Computed values

crystal  symmetry  case  method  remark  result
Mo3Ni  Pm-3n  -  PBEsol  -  density of states within about 0.2 eV of the Fermi energy 1.047 states/eV per atom; G_VRH 115.9 GPa; polycrystalline Young's modulus (Hill) 304.3 GPa; second-order elastic constant C11 511.6 GPa; second-order elastic constant C12 150.1 GPa; second-order elastic constant C44 85.42 GPa
Ge3La2S6  R3m  -  vdW-DF2  -  density of states within about 0.4 eV of the Fermi energy 0.288 states/eV per atom
ordered CdSe0.5S0.5  P3m1  SL with (m, n) = (4, 4)  r²SCAN  doubtful: the k-mesh, or the interpolation on it, may be too coarse  orientation-averaged phonon thermal conductivity at 300 K 5.563 W m⁻¹ K⁻¹; lattice contribution to the thermal conductivity normal to the c axis at 300 K 5.986 W m⁻¹ K⁻¹; lattice thermal conductivity κL along c at 300 K 4.717 W m⁻¹ K⁻¹; directionally averaged lattice thermal conductivity at 300 K without isotope scattering 5.711 W m⁻¹ K⁻¹
Hf2Ru  P-3m1  -  HSE06  -  density of states within about 0.2 eV of the Fermi energy 0.980 states/eV per atom
BaHfP2O8  P-3m1  -  DD-PBE0  -  calculated minimum direct band gap 8.184 eV
ordered W0.5Mo0.5Ge0.25Si1.75  P4mm  -  MACE-MPA-0 (machine-learned potential)  without LO-TO splitting  highest optical phonon frequency at Γ 404 1/cm
YNi2Ga  P63/mmc  -  OFR2  -  density of states within about 0.2 eV of the Fermi energy 0.587 states/eV per atom
Hf2Ti2CN3  Pmmm  -  PBEsol  -  volumetric mass density 9.917 g/cm3; ⟨dNN⟩ 2.178 Å; a-axis lattice constant 3.103 Å; cell length b 4.398 Å; c 6.219 Å; average distance from the Ti site to its 6 nearest neighbors 2.198 Å